{"formula": "Sr₄Si₄C₃", "sg": "P2₁", "case": "temperature: 400", "xc": "Boltzmann equation in r2SCAN", "average lattice thermal conductivity at 400 K from the Boltzmann transport equation with r2SCAN [W m⁻¹ K⁻¹]": 0.62, "smallest eigenvalue of the κL tensor at 400 K (r2SCAN-BTE) [W m⁻¹ K⁻¹]": 0.48, "lattice thermal conductivity anisotropy ratio κ_max/κ_min at 400 K (BTE, r2SCAN)": 1.84, "mean relative spectral width of the phonon modes at 400 K from Boltzmann transport theory at the r²SCAN level [%]": 6.60, "ratio of coherence conductivity κc to total lattice thermal conductivity κL at 400 K (BTE with the r2SCAN functional) [%]": 46.25}